monoclinic In₂Ti₂O₇ [C2/m, no. 12], biaxial ε_∥ = -1%, (001) plane
functional: mBJ
calculated lowest direct band-gap energy E_dir: 4.470 eV

tetragonal NaLiRaSnSe₄ [I4̄, no. 82], [001] axis strained uniaxially by +2.4%
functional: DD-PBE0
calculated lowest direct band-gap energy E_dir: 3.339 eV

rhombohedral Y₄InAl₂N₇ [R3m, no. 160], fixed Sc₄InAl₂N₇ cell
functional: PBEsol0
calculated lowest direct band-gap energy E_dir: 2.610 eV

trigonal W₂CrSe₄Te₂ [P3m1, no. 156], [0001] axis strained uniaxially by -3.6%
functional: GW (G₀W₀@HSE06)
remark: not the ground state; doubtful: the differences between the cells may be largely numerical noise or rounding
calculated lowest direct band-gap energy E_dir: 1.036 eV